Calculated properties

compound	case	method	remark	thermodynamic threshold (T = 0 K) [eV]
electron-impact cracking of WCl<sub>3</sub>(NH<sub>2</sub>) gas to WCl<sub>2</sub>(NH<sub>2</sub>)⁺ + Cl + 2e⁻	-	PBE0-D3(BJ)//ωB97X-D3(BJ)	not checked against measurements; a ground state's spin is unsure	11.40
gas-phase dissociative ionization e⁻ + SiEtCl3 → SiEtCl2 + Cl⁺ + 2 e⁻	-	CCSD(T)//ωB97X-D3(BJ)	not checked against measurements	17.71
the gas-phase dissociative ionization e⁻ + SiOI → SiO + I⁺ + 2 e⁻	-	B2GP-PLYP-D3(BJ)//ωB97X-D3(BJ)	not checked against measurements	10.83
Si(SiH<sub>3</sub>) + Cl⁺ + 2e⁻ channel in the electron ionization of gas-phase Si(SiH<sub>3</sub>)Cl	-	CCSD(T)//ωB97X-D3(BJ)	not checked against measurements	17.17
gas-phase dissociative ionization e⁻ + SiH(OEt) → Si(OEt) + H⁺ + 2 e⁻	-	r²SCAN-D4//ωB97X-D3(BJ)	not checked against measurements	16.64
gas-phase dissociative ionization e⁻ + Ir(iPr-amd)(CO)2 → Ir(CO)2 + iPr-amd⁺ (rearranged) + 2 e⁻	iPr-amd: N,N'-diisopropylacetamidinato	B2GP-PLYP-D3(BJ)//ωB97X-D3(BJ)	not checked against measurements	10.27
electron-impact cracking of GaH<sub>3</sub>(OH<sub>2</sub>) gas to GaH<sub>2</sub>(OH<sub>2</sub>)⁺ + H + 2e⁻	-	B2GP-PLYP-D3(BJ)//ωB97X-D3(BJ)	not checked against measurements	9.16
gas-phase DEA reaction WI<sub>2</sub> + e⁻ → WI + I⁻	-	CCSD(T)//ωB97X-D3(BJ)	not checked against measurements	0.20
electron-impact cracking of MoSF<sub>2</sub> gas to MoSF⁺ + F + 2e⁻	-	CCSD(T)//ωB97X-D3(BJ)	not checked against measurements; some of this molecule's thresholds have a large triples correction; spin-contaminated	13.75
gas-phase ion-pair formation e⁻ + BHMeCl → BMeCl⁺ + H⁻ + e⁻	-	CCSD(T)//ωB97X-D3(BJ)	not checked against measurements	10.40
the gas-phase dissociative ionization e⁻ + WO(NMe2) → WO⁺ + NMe2 + 2 e⁻	-	PBE0-D3(BJ)//ωB97X-D3(BJ)	not checked against measurements	11.45
gas-phase DEA reaction ClNO<sub>2</sub> + e⁻ → ClNO + O⁻	-	B2GP-PLYP-D3(BJ)//ωB97X-D3(BJ)	not checked against measurements	1.59